{"compound": "InGaZnO4", "space_group": "P2/m", "system": "Li_Zn–W_In center, Ga and Zn ordered in rows, charge 0, spin 1, on the In site with 6 O at a mean 2.19 Å, about C1 symmetry, nucleus: In with 6 O at 2.15 to 2.25 Å, 3.3 Å from the atom with the most spin", "method": "r2SCAN on HSE06 geometries", "remark": "sensitive to the k-mesh", "NQCC of ¹¹⁵In [MHz]": 152, "Voronoi spin population of the atom [electrons]": 0.026}
{"compound": "bixbyite In2O3", "space_group": "Ia-3", "system": "N_O–Sn_In center, charge +1, spin 1/2, on the In site with 6 O at a mean 2.18 Å, about C1 symmetry, nucleus: In with 5 O at 2.16 to 2.23 Å and 1 N at 2.17 Å, 2.17 Å from the atom with the most spin", "method": "PBEsol on HSE06 geometries", "NQCC of ¹¹⁵In [MHz]": -145, "Voronoi spin population of the atom [electrons]": -0.005}